DFT results

Within r2SCAN with HSE06 band edges, Pt on InAlP2(001) (remark: this method failed a lab check: a barrier's change between two contacts on one III–V crystal; this method failed a lab check: a barrier's change between two nitrides or other such compounds on Si or Ge) is found to have a ΦBn of 1.18 eV and a ΦBp of 1.05 eV.

Nb3Si(110) on Te2O5(001) was studied in r2SCAN+rVV10 with HSE06 band edges (remark: this method failed a lab check: a barrier's change between two metals on one substrate), where its ΦBn equals 0.49 eV and its ΦBp equals 2.85 eV.

Pm-3n Nb3Sn(110) on F-43m InSb(110) was studied in r2SCAN+rVV10 with HSE06 band edges (remark: this method failed a lab check: a barrier's change between two metals on one substrate), where its ΦBn equals -0.36 eV and its ΦBp equals 0.45 eV.

Within r2SCAN with HSE06 band edges, 6H-SiC(0001) contacted by MoNi3 (remark: this method failed its lab check) is found to have a ΦBn of 1.22 eV and a ΦBp of 1.69 eV.